{"formula": "Sn3Ge3Si10", "sg": "Cm", "case": "neutral vacancy on the Sn sublattice (next to 1 Ge and 3 Si), 32 atoms per supercell, pure elements as reference", "xc": "HSE06", "remark": "doubtful: it includes the strain energy of another functional's geometry", "formation energy [eV]": 3.75}
{"formula": "PtAu4Ag", "sg": "Cmmm", "case": "neutral Au-on-Pt antisite, 36-atom cell, from the pure elements", "xc": "SevenNet-0 (machine-learned potential)", "formation energy [eV]": -0.09}
{"formula": "HfZrTi2N4", "sg": "P4/mmm", "case": "neutral vacancy on the N sublattice (next to 4 Hf and 2 Ti), 32 atoms per supercell, pure elements as reference", "xc": "r2SCAN", "remark": "doubtful", "formation energy [eV]": 3.74}
{"formula": "CdHg3S2Te2", "sg": "Amm2", "case": "neutral S-on-Te antisite defect (next to 4 Hg), 32 atoms per supercell, pure elements as reference", "xc": "PBEsol", "formation energy [eV]": -0.14}
{"formula": "PtS2", "sg": "Fd-3m", "case": "neutral S-on-Pt antisite defect, supercell size: 24 atoms, chemical potential limit: S-rich", "xc": "r2SCAN", "formation energy [eV]": 1.57}
{"formula": "Mg14GaSn", "sg": "P4/mmm", "case": "neutral Ga-on-Mg antisite defect (site 4 of 5), 32 atoms per supercell, pure elements as reference", "xc": "PBEsol", "formation energy [eV]": -0.15}
{"formula": "Cu4MnSe4", "sg": "I-42m", "case": "neutral vacancy on the Mn sublattice, 36 atoms per supercell, pure elements as reference", "xc": "r2SCAN", "formation energy [eV]": 1.73}
{"formula": "InSn3Se4", "sg": "P4/mmm", "case": "neutral Se vacancy (next to 4 In and 2 Sn), 32-atom cell, from the pure elements", "xc": "r2SCAN+SOC", "remark": "doubtful: it includes the strain energy of another functional's geometry", "formation energy [eV]": 1.59}
{"formula": "NbIrNi4", "sg": "F-43m", "case": "neutral vacancy on the Ni sublattice, 24 atoms per supercell, pure elements as reference", "xc": "MACE-MPA-0 (machine-learned potential)", "formation energy [eV]": 1.27}
{"formula": "Mg3Rh3In", "sg": "R-3m", "case": "neutral In-on-Mg antisite defect, 28 atoms per supercell, pure elements as reference", "xc": "PBEsol", "formation energy [eV]": -0.29}
{"formula": "Pt4Cu3Al3", "sg": "P1", "case": "neutral vacancy on the Cu sublattice (next to 2 Al, 4 Cu and 5 Pt), 30 atoms per supercell, pure elements as reference", "xc": "PBEsol", "formation energy [eV]": 1.31}
{"formula": "Pt5B2", "sg": "P-1", "case": "neutral Pt interstitial, 28-atom cell, B-rich", "xc": "PBEsol", "formation energy [eV]": 1.89}
{"formula": "Sr4PbO5", "sg": "I4", "case": "neutral Sr-on-Pb antisite defect, 40 atoms per supercell, pure elements as reference", "xc": "SevenNet-0+D3(BJ) (machine-learned potential)", "formation energy [eV]": -3.55}
{"formula": "ZrTi3Pd12", "sg": "P4/mmm", "case": "neutral vacancy on the Pd sublattice (site 4 of 5), 32 atoms per supercell, pure elements as reference", "xc": "mBEEF", "remark": "doubtful: it includes the strain energy of another functional's geometry", "formation energy [eV]": 2.20}
{"formula": "Mg5Zn2In", "sg": "Fmmm", "case": "neutral Zn-on-In antisite defect, 32 atoms per supercell, pure elements as reference", "xc": "PBEsol", "formation energy [eV]": 0.13}
{"formula": "BaRu2AsP", "sg": "I4mm", "case": "neutral As vacancy, 25-atom cell, from the pure elements", "xc": "r2SCAN", "formation energy [eV]": 4.64}
{"formula": "BeCd3S2Te2", "sg": "R3m", "case": "neutral Cd-on-S antisite (next to 1 Be), 32-atom cell, from the pure elements", "xc": "PET-OMat-S (machine-learned potential)", "formation energy [eV]": 3.79}
{"formula": "MgCd2Zn2Se5", "sg": "R3m", "case": "neutral Se self-interstitial, 40 atoms per supercell, pure elements as reference", "xc": "PBEsol", "formation energy [eV]": 1.39}
{"formula": "W2MoCo3", "sg": "Pmm2", "case": "neutral Co vacancy (next to 6 Co, 1 Mo and 5 W), 36-atom cell, from the pure elements", "xc": "optB88-vdW", "remark": "doubtful: it includes the strain energy of another functional's geometry", "formation energy [eV]": 1.60}
{"formula": "CdHgZn2Se4", "sg": "Pm", "case": "neutral Se vacancy (next to 2 Cd, 1 Hg and 1 Zn), 32-atom cell, from the pure elements", "xc": "PBEsol", "formation energy [eV]": 1.44}
{"formula": "ZrNiAuAl", "sg": "P-6m2", "case": "neutral vacancy on the Zr sublattice (8-fold site), 32 atoms per supercell, pure elements as reference", "xc": "r2SCAN", "formation energy [eV]": 3.32}
{"formula": "AuCuIn2Sn4", "sg": "P3m1", "case": "neutral Cu-on-Sn antisite defect (next to 3 Au and 3 In), 32 atoms per supercell, pure elements as reference", "xc": "SevenNet-0 (machine-learned potential)", "formation energy [eV]": 0.65}
{"formula": "MgAu8Ga2", "sg": "P-1", "case": "neutral Ga-on-Au antisite (site 4 of 4), 33-atom cell, from the pure elements", "xc": "r2SCAN", "formation energy [eV]": 0.27}
{"formula": "CoPt2Ni", "sg": "Pmm2", "case": "neutral vacancy on the Pt sublattice (next to 4 Co, 2 Ni and 6 Pt), 32 atoms per supercell, pure elements as reference", "xc": "r2SCAN+rVV10", "remark": "doubtful: it includes the strain energy of another functional's geometry", "formation energy [eV]": 1.96}
{"formula": "GaAlAs2", "sg": "P3m1", "case": "neutral vacancy on the As sublattice (site 2 of 6), 36 atoms per supercell, pure elements as reference", "xc": "LDA", "remark": "doubtful: it includes the strain energy of another functional's geometry", "formation energy [eV]": 3.42}
{"formula": "Ti2B3", "sg": "Cmcm", "case": "neutral B self-interstitial, supercell size: 50 atoms, chemical potential limit: B-rich", "xc": "PET-OMat-S (machine-learned potential)", "formation energy [eV]": 2.63}
{"formula": "Sn2GeS3Se3", "sg": "P3m1", "case": "neutral S-on-Ge antisite defect, 36 atoms per supercell, pure elements as reference", "xc": "optB88-vdW", "formation energy [eV]": 1.25}
{"formula": "Pd3AgS4", "sg": "P4_2/m", "case": "neutral S self-interstitial, 32 atoms per supercell, pure elements as reference", "xc": "r2SCAN", "formation energy [eV]": 1.44}
{"formula": "Ga5Al3N4P4", "sg": "Pm", "case": "neutral vacancy on the P sublattice (site 4 of 4), 32 atoms per supercell, pure elements as reference", "xc": "MACE-MPA-0 (machine-learned potential)", "formation energy [eV]": 1.42}
{"formula": "InHBr", "sg": "C2/m", "case": "neutral In self-interstitial, 36 atoms per supercell, pure elements as reference", "xc": "HSE06", "remark": "doubtful: it includes the strain energy of another functional's geometry", "formation energy [eV]": 1.41}
{"formula": "Cd6HgS3Te4", "sg": "R3m", "case": "neutral S-on-Te antisite defect (site 3 of 4), 42 atoms per supercell, pure elements as reference", "xc": "PET-MAD-S 1.6 (machine-learned potential)", "formation energy [eV]": -0.44}
{"formula": "In3Ga5N8", "sg": "Pm", "case": "neutral vacancy on the Ga sublattice (site 4 of 5), 32 atoms per supercell, pure elements as reference", "xc": "vdW-DF2", "remark": "doubtful: it includes the strain energy of another functional's geometry", "formation energy [eV]": 6.44}